## trigonal Bi2O2S (P-3m1)
DD-r2SCANH results
calculated band gap: 2.40 eV

## tetragonal CaCs2H4 (I4/mmm)
HSE06 results
calculated band gap: 4.09 eV

## monoclinic HgSn2O2Cl2 (C2/m)
DD-r2SCANH results
calculated band gap: 3.60 eV

## orthorhombic MoV2O8 (Cmm2), (001) plane strained biaxially by +2%, remaining dimensions unchanged
HSE12 results
calculated band gap: 2.56 eV

## triclinic InPSTe3 (P1)
DD-RSH-CAM results
calculated band gap: 1.31 eV

## tetragonal KCsH2I4 (I422), under 1.5 GPa
LDA results
calculated band gap: 3.96 eV

## L12 AgPt3
HISS results
calculated band gap: 0.00 eV

## rhombohedral Pd3PtSr2 (R-3m)
WC results
calculated band gap: 0.00 eV

## rhombohedral SrBaS2O8 (R-3), under 10 GPa
HSE06 results
calculated band gap: 8.61 eV

## cubic PdPtTi6 (Pm-3)
LDA results
calculated band gap: 0.00 eV

## rhombohedral HfBaS3 (R-3c)
MS1 results
calculated band gap: 1.53 eV

## tetragonal GaInAu2Se4 (I-42m)
optB88-vdW results
calculated band gap: 0.00 eV

## cubic CuMoNbTi (F-43m)
HSE06 results
calculated band gap: 0.00 eV

## monoclinic TaInO4
HISS results
calculated band gap: 6.21 eV

## orthorhombic NaO2Cl (Cmcm)
r2SCAN+D4 results
calculated band gap: 2.51 eV

## BaLaAuGa (F-43m)
PBEsol results
calculated band gap: 0.00 eV